the reaction acac* + CH3OH* → Hacac* + CH3O* on Rh(100), Hacac: acetylacetone (enol), acac: acetylacetonate; harmonic transition-state theory on rev-vdW-DF2 (remark: this method missed its lab check on barriers; close to its periodic image, so may depend on the cell's size); log10 of the backward rate constant in s⁻¹ (300 °C, per site at unit coverages) 9.5
pristine monoclinic HfO₂(001), F atom (in C5HF6O2; bonded to C, and to Hf of the surface) of reacted hexafluoroacetylacetone (enol) (split into C5HF6O2 (on Hf and O) and H (on O)), coverage 0.95 × 10¹⁴ cm⁻²; HSE06 ΔSCF on r2SCAN+rVV10 geometries (remark: not checked against measurements; the surface is metastable, as it has a lower form; other products may be lower); core-level F 1s binding-energy shift (relative to F bonded to C in gaseous Hhfac, F-C 1.35 Å) -1.29 eV
clean GaN(10-10), Cl atom (bonded to Si; Cl-Si 2.09 Å; one of 2 alike) of intact adsorbed Si2Cl6, coverage 1.01 × 10¹⁴ cm⁻²; PBEsol ΔSCF on r2SCAN+rVV10 geometries (remark: its lab check passed, but had no case like this; partly dissociated, with a bond stretched by over 18%; at best metastable, as a reacted form is lower); core-level Cl 2p3/2 binding energy (from the vacuum level of the adsorbate-free surface, calibrated to one measured line) 204.60 eV
bare anatase TiO2(101), surface O atom (bonded to 2 Ti, and to Mo of the adsorbate; 0.1 Å above the adsorbate-free surface's top heavy atom) beside intact adsorbed MoOCl4, coverage 0.86 per nm²; r2SCAN on r2SCAN+rVV10 geometries (remark: partly dissociated, with a bond stretched by over 18%; at best metastable, as a reacted form is lower); Bader charge of O (ground state) -1.13 e; Bader charge of O (with the core hole, counting its charge) -0.76 e
wurtzite ZnO (P6₃mc), silver incorporated on the zinc sublattice complexed with a zinc vacancy, charge +1, spin 1, about C1 symmetry, nucleus: O with 1 Ag at 1.89 Å and 2 Zn at 1.92 to 1.93 Å, 3.67 Å from the atom with the most spin; PBEsol on HSE06 geometries (remark: the ground state is unsure); isotropic ¹⁷O hyperfine coupling a -0.19 MHz; axial ¹⁷O hyperfine coupling b (A∥ = a + 2b) -0.28 MHz; quadrupole coupling eQVzz/h of ¹⁷O -8.36 MHz; net spin on the atom (in its Voronoi cell) 0.013 electrons
ZrC (Fm-3m), vacancy-mediated migration of cadmium, at a Zr lattice site with a paired Zr vacancy, rich limits bounded by the pure elements or by spontaneously forming vacancies, no competing compounds included; PBEsol on r2SCAN geometries (remark: the same calculation in r2SCAN missed its lab check; an upper bound; a lower path may be missing; diffusion in real samples may be far faster); activation energy of diffusion with equilibrium vacancies (Zr-rich) 9.20 eV; activation energy of diffusion with equilibrium vacancies (C-rich) 8.23 eV
reaction (CH3)2NNH2* → N(CH3)2* + NH2* on Ru(0001) precovered with 3.1 Me-amd per nm², 1.59 nm² cell, Me-amd: N,N'-dimethylacetamidinate; harmonic transition-state theory on optB88-vdW//rev-vdW-DF2 (remark: the same calculation in rev-vdW-DF2 missed its lab check on clean surfaces' barriers; the barrier may be too high, as the path starts above the reactants' lowest state; may be too fast, as any rise to the separated fragments isn't counted); log10 of the forward rate constant in s⁻¹ (200 °C) 2.5; log10 of the forward rate constant in s⁻¹ (300 °C) 4.2; log10 of the forward rate constant in s⁻¹ (400 °C) 5.4; log10 of the reaction probability per collision from the gas (300 °C, if the layer doesn't block it) -10.1
zincblende GaAs (F-43m), zinc incorporated on the gallium sublattice complexed with an arsenic vacancy, charge +1, spin 1/2, about Cs symmetry, nucleus: As with 4 Ga at 2.45 to 2.46 Å, 6.19 Å from the atom with the most spin; r2SCAN on HSE06 geometries (remark: this charge is never the stable one; the isotropic part lacks core polarization; in a test radical the isotropic part was over 25% off the all-electron value); isotropic ⁷⁵As hyperfine coupling a 28.7 MHz; axial ⁷⁵As hyperfine coupling b (A∥ = a + 2b) 4.69 MHz
gaseous Cu(OH)2, name: dihydroxocopper; binary-encounter-Bethe (BEB) theory on Hartree-Fock orbitals with an ωB97M-V threshold (remark: not checked against measurements; its ionization threshold is unsure); total electron-impact ionization cross section at 12 eV 0.0504 Å²; total electron-impact ionization cross section at 15 eV 0.460 Å²
Rh4 adsorbed on NH₂-terminated α-cristobalite SiO₂(101) with 4.9 groups per nm², lowest-energy geometry found, no chemical reaction with the support; HSE06+D3(BJ)//r2SCAN+rVV10 (remark: the same calculation in r2SCAN+rVV10 missed its lab check; may include a change of the surface itself; rests on an intact structure that is metastable against reacting with the surface; the program warned about an electronic state; the surface is metastable, as it has a lower form); binding energy per atom against isolated adatoms (positive if bound) 0.45 eV; binding energy per atom against free atoms (positive if bound) 2.45 eV; energy to split into adsorbed clusters of 2 and 2 atoms 0.18 eV
cubic Y2O3 (Ia-3), Ca on Y's site next to Zr on Y's site, charge +1, spin 1/2, on the Y site with 6 O at a mean 2.28 Å and the Y site with 6 O at a mean 2.28 Å, about C1 symmetry, nucleus: O with 3 Y at 2.30 to 2.54 Å and 1 Ca at 2.50 Å, with the most spin; HSE06; net p spin on the atom (in its PAW sphere) 0.633 electrons
In_S in free-standing monolayer 1T-HfS₂; dielectric-dependent range-separated hybrid r2SCAN (remark: a further charge may be stable); most stable charge with Fermi level in mid gap 2 e; highest stable charge 2 e; lowest stable charge 0.00 e
monoclinic ZrO2 (P21/c), C on O's site next to La on Zr's site, charge +3, on the O site with 3 Zr at 2.05 to 2.16 Å; r²SCAN (remark: such values missed their lab check); initial-state O 1s binding-energy shift from the perfect crystal (one atom 1.7 Å from the defect's centre) 2.88 eV; initial-state O 1s binding-energy shift from the perfect crystal (one atom 2.4 Å from the defect's centre) 0.34 eV; initial-state O 1s binding-energy shift from the perfect crystal (one atom 2.7 Å from the defect's centre) 0.49 eV; initial-state O 1s binding-energy shift from the perfect crystal (one atom 2.8 Å from the defect's centre) 0.56 eV; initial-state O 1s binding-energy shift from the perfect crystal (one atom 2.9 Å from the defect's centre, the lower in value of 2 sorts there) 0.66 eV; initial-state O 1s binding-energy shift from the perfect crystal (one atom 2.9 Å from the defect's centre, the higher in value of 2 sorts there) 3.06 eV
wurtzite AlN, zirconium incorporated on the aluminum sublattice complexed with an aluminum vacancy, charge +1, spin 3/2, about Cs symmetry, nucleus: Al with 4 N at 1.88 to 1.89 Å, 1.89 Å from the atom with the most spin, mean of 2 alike; HSE06 (remark: the ground state is unsure); quadrupole coupling eQVzz/h of ²⁷Al 4.10 MHz; field-gradient asymmetry η 0.23; net spin on the atom (in its Voronoi cell) 0.003 electrons; net s spin on the atom (in its PAW sphere) -0.003 electrons; net p spin on the atom (in its PAW sphere) -0.004 electrons; net d spin on the atom (in its PAW sphere) 0.005 electrons
HfB₂ (P6/mmm), bound O–vacancy pair, with the vacancy on the Hf site,, O in 1-fold B coordination; r²SCAN (remark: rough, from a coarse k-mesh); relaxation volume 2.3 Å³
adsorbate-free β-Si₃N₄(0001), surface N atom (bonded to 3 Si; 0.4 Å below the adsorbate-free surface's top heavy atom; N-Si 1.68 to 1.78 Å) beside reacted SF6 (split into F2S (on N) and 4 × F (on Si)), coverage 0.67 × 10¹⁴ cm⁻²; PBEsol ΔSCF on r2SCAN+rVV10 geometries (remark: its lab check passed, but had no case like this; the surface is metastable, as it has a lower form; other products may be lower); core-level N 1s binding energy (from the vacuum level of the adsorbate-free surface, calibrated to one measured line) 403.30 eV; core-level N 1s binding-energy shift (relative to the substrate's own line) 0.49 eV
C₂H₅* on hfac-precovered Ir(111) (1.9 hfac/nm²), 1.61 nm² cell, hfac: hexafluoroacetylacetonate; rev-vdW-DF2 (remark: this method missed its lab check on clean surfaces; the clean surface's cell may differ in width); change in adsorption energy from the clean surface (positive if weaker) 0.03 eV
ring-closed CH(SiCl)CHCHCHCH adsorbed on the silicon-terminated (110) face of Mo₅Si₃; rev-vdW-DF2; shortest bond from adsorbate Si to surface Si 2.45 Å; shortest bond from adsorbate Si to surface Mo 2.48 Å; shortest bond from adsorbate C to surface Si 1.93 Å; Cl-Si bond length within the adsorbate 2.10 Å; Si-C bond length within the adsorbate 1.92 Å; longest C-C bond length within the adsorbate 1.56 Å
reaction intermediate of In(C₂H₅)₂Cl + Zn(C₂H₅)₂ → In(C₂H₅)₃ + Zn(C₂H₅)Cl (ligand exchange, gas phase), off-pathway species, S = 0, with both reactant-side and product-side bonds; ωB97M-V//ωB97X-D3(BJ) (remark: not checked against measurements); enthalpy at 298 K relative to the separated reactants -60.8 kJ/mol
chlorinated α-Al2O3(0001), with 5.1 terminal Cl and 5.1 bridging OH per nm², recoil ejection of AlCl from the surface, kick along the outward normal to the group fragment of 1 Al and 1 Cl as a whole, which has 3 Al-O bonds to the surface and whose Al lies 2.09 Å below the highest atom, 1.37 nm² cell at 0 K; r²SCAN (remark: on a coarse k-mesh that may miss the band edges); calculated band gap of the slab (before the kick) 6.02 eV
single Bi adatom on the Ti(0001) surface; PBEsol (remark: the same calculation in r2SCAN+rVV10 missed its lab check on metal adatoms; the program warned about an electronic state); adsorption energy from the free atom (negative if bound) -4.473 eV
Si(100)-2×1 surface saturated with H–Si–Si–OH dimers, all oriented the same way within a row, C atom (in C6H18N3Sn; bonded to 3 H and N; one of 6 alike) of the adsorbed product of the step O-H* + Sn(NMe2)4 → O-Sn(NMe2)3* + HNMe2, coverage 0.85 × 10¹⁴ cm⁻²; HSE06 ΔSCF on r2SCAN+rVV10 geometries (remark: not checked against measurements; the surface is metastable, as it has a lower form; the product may have lower forms); core-level C 1s binding-energy shift (relative to C bonded to 3 H and N in gaseous Sn(NMe2)4) -0.31 eV
clean W(110) surface, band of the W-C stretch of CH bonded to two C and W (mixed with the skeletal bend at CH bonded to two C and W; skeletal bend at C bonded to two C, N and two W; the higher in wavenumber of 2 such; one mode per cell) at the reacting site after the step aniline → NHPh* + H* (aniline dissociates at a bond to H), cell covering 1.1 square nanometres; rev-vdW-DF2 (remark: the product may have lower forms); mean length of the stretching bonds 2.198 Å
amorphous indium-zinc oxide (2:1 In:Zn), O atom (bonded to 4 In; 2.80 Å from the defect) at an O vacancy (charge 0; the missing O was bonded to 3 In; nearest metals In at 1.7 Å, In at 2.1 Å, In at 3.4 Å, In at 3.6 Å and In at 3.8 Å); LAK on r2SCAN geometries (remark: such values missed their lab check; a learned potential made the glass; it may ionize in a larger cell); quadrupole coupling C_Q of ¹⁷O -1.05 MHz